{"compound": "LuGaF₆", "space_group": "#225", "method": "r2SCAN shifted to the HSE06 gap", "direct absorption edge (α = 10 μm⁻¹) [eV]": 10.24, "optical absorption coefficient for vertical transitions at a wavelength of 589 nm [per μm]": 0.00, "photovoltaic efficiency limit of a 0.5 μm film from direct optical transitions [%]": 0.0}
{"compound": "TmRuSi", "space_group": "#62", "method": "r²SCAN", "intraband plasma frequency [eV]": 3.13, "rms band velocity at the Fermi level [×10⁵ m/s]": 2.98, "λ × ρ_0 [×10⁻¹⁶ Ω m²]": 16.1, "minimum plasma frequency [eV]": 2.18, "largest principal plasma frequency [eV]": 3.92, "best-axis ρλ [×10⁻¹⁶ Ω m²]": 11.2}